First-principles data

Q: What does HSE06-D3(BJ)//r2SCAN+rVV10 give for the reaction TiCl4 → TiCl3* + Cl* (dissociative adsorption) on monolayer MoS2, with one top S in 16 missing (surface supercell of 1.40 nm²) (remark: not checked against measurements)?
A: The ΔE_ads before reaction (negative if bound) is -0.79 eV and the energy change from the separated reactants to the product, at the best site located is -0.81 eV.

Task: estimate the RPBE result for Ru diffusion along the Rh(111)/N-terminated TiN(111) coincidence interface (16:13 coincidence cell, rotation angle 13.9°, TiN strained by -0.4% and -0.4%) (remark: the same calculation in r2SCAN missed its lab check; an idealized interface).
Answer: Ru_Rh–V_Rh pair migration barrier along [-101] 1.89 eV and Ru_Rh–V_Rh pair migration barrier along [1-21] 1.89 eV

Q: What does DFT (r2SCAN) give for the N_O–Sr_Hf complex in ordered Hf0.5Zr0.5O2 [Pc, #7] (polar orthorhombic phase, Hf and Zr in alternate (001) planes, charge +1, on the O site with 2 Hf at 2.04 to 2.13 Å and 1 Zr at 2.17 Å, atom: N with 2 O at 1.46 to 1.47 Å, 1 Zr at 2.20 Å, 1 Sr at 2.41 Å and 1 Hf at 2.54 Å, part of the defect)?
A: The ground-state q_Bader(N) is -0.28 e.

Task: estimate the ωB97X-D3(BJ) result for gaseous Y(NCO)3⁻ (doublet, anion of: tris(isocyanato)yttrium).
Answer: distance from central Y to ligand N 2.217 Å, narrowest N–Y–N angle 112 degrees and largest N–Y–N bond angle 113 degrees

Q: What does transition-state theory on r2SCAN+rVV10 give for the reaction Si-O + HCl → Si-Cl + H-O of one molecule with one Si-O bond in non-crystalline Al2SiO5 (attack at the Si of one SiO4 unit, 1.63 Å bond taken as typical, leaving O shared by 2 Si with a bridging angle of 137°) (remark: not checked against measurements; a learned potential made the glass; other bonds change too; may be several orders of magnitude too high; the search is unsure in glasses with a metal; includes a lasting rearrangement of the glass; no tunnelling or back reaction)?
A: The log10 of the reaction rate per bond in s⁻¹ at 25 °C, in equilibrium with the gas at 1 bar is -26.6.

Task: estimate the LDA on PBEsol geometries result for randomly placed Ag atoms on Ir sites in Ir [Fm-3m] (12.0 per 100 lattice sites).
Answer: Fermi-level DOS per atom 0.96 states/(eV atom)

Task: estimate the hybrid DFT (HSE06) result for the Cl_O–Zn_Al complex in corundum (alumina) (charge +1, spin 1/2, about C1 symmetry, nucleus: Zn with 3 O at 1.84 to 1.90 Å and 1 Cl at 2.41 Å, part of the defect, 2.77 Å from the atom with the most spin).
Answer: CQ(⁶⁷Zn) 53.7 MHz, electric field gradient asymmetry parameter 0.25, Voronoi spin population of the atom 0.003 electrons, s-orbital spin population in the atom's PAW sphere -0.001 electrons, p contribution to the site's PAW-sphere spin magnetisation -0.001 electrons and d-orbital spin population in the atom's PAW sphere 0.005 electrons

Task: estimate the ωB97X-D3(BJ) result for the gas-phase reaction Al(N(CH3)2)3 + H → Al(CH3NCH2)(N(CH3)2)2 + H2.
Answer: ΔS of reaction at 1 bar and 298 K 38.5 J/(mol K) and ΔZPE of reaction -10.2 kJ/mol

Task: estimate the rev-vdW-DF2 result for the band of the O-H stretch of hydrogen-bonded OH bonded to Ga and In (the lower in wavenumber of 2 such; one mode per cell) at the reacting site before the step O-H* + O-SiH2(NEt2)* → (O)2SiH2* + HNEt2 (earlier: SiH2(NEt2)2 binds at O-H and loses NEt2 as HNEt2) on amorphous InGaZnO4 with 6.9 OH per nm² (1.2 nm² cell) (remark: one small patch, and a learned potential made the glass).
Answer: average length of the bonds undergoing the stretching vibration 1.002 Å

Q: What does rev-vdW-DF2 give for the band of the antisymmetric N-H stretch of NH2 bonded to Si (one mode per cell) at the reacting site after the step N-HfCl(NH2)2* + NH3 → N-Hf(NH2)3* + HCl (earlier: HfCl4 binds at N-H and loses Cl as HCl, then NH3 replaces the grafted group's Cl with NH2, releasing HCl (twice)) on β-Si3N4(0001) (NH2: 6.0 nm⁻², NH: 6.0 nm⁻²) (simulation cell of 1.5 nm²) (remark: such values missed their lab check in r2SCAN+rVV10; the product may have lower forms)?
A: The harmonic normal-mode frequency is 3466 cm-1.

Q: What does DFT (r2SCAN) give for a Zn atom (bonded to 5 O; 3.97 Å from the defect) at an O vacancy holding two H (charge +2; as one H on metal and a hydroxyl; the missing O was bonded to 1 Ga and 3 Zn; nearest metals Ga at 1.7 Å, Zn at 2.1 Å, Zn at 2.3 Å, Zn at 2.9 Å and Ga at 3.4 Å) in a-Ga-Zn-O (cation ratio Ga:Zn = 1:2) (remark: not checked against measurements; a learned potential made the glass; without the cell's charged background, about 0.2 eV higher per unit of positive charge; with the core hole its sign may differ)?
A: The initial-state contribution to the Zn 1s binding energy shift from the average over Zn atoms in the defect-free film is 0.23 eV and the Zn 1s binding energy shift in the initial-state approximation, relative to the same atom without the defect is 0.03 eV.

Task: estimate the DD-PBE0 on HSE06 geometries result for the Y_Al–N_i complex in wurtzite aluminum nitride [P63mc, #186] (charge 0, spin 1/2, about Cs symmetry, nucleus: N with 4 Al at 1.88 to 1.91 Å, 2.79 Å from the atom with the most spin, mean of 2 alike).
Answer: isotropic hyperfine parameter A_iso of ¹⁴N 5.57 MHz, ¹⁴N anisotropic hyperfine constant b (A∥ = a + 2b) 1.54 MHz, ¹⁴N NQCC 0.42 MHz and Voronoi spin population of the atom 0.027 electrons